Computed values

r²SCAN+rVV10 predicts that an α-In₂Se₃-type monolayer of Al₂SeTe₂ (Se-Al-Te-Al-Te from the bottom) (coherent P reversal, clamped lattice, initial state: fourfold metal bottom, sixfold top, s = path length in all-atom coordinates, polar form = fourfold metal below) (remark: not checked against measurements) has a height of the middle anion above the metals' mean at s = 2.9 Å of -0.10 angstrom, a height of the middle anion above the metals' mean at s = 3.31 Å of -0.20 angstrom, a height of the middle anion above the metals' mean at s = 3.61 Å of -0.26 angstrom, a height of the middle anion above the metals' mean at s = 3.9 Å of -0.32 angstrom, a height of the middle anion above the metals' mean at s = 4.24 Å of -0.36 angstrom and a height of the middle anion above the metals' mean at s = 4.54 Å of -0.38 angstrom.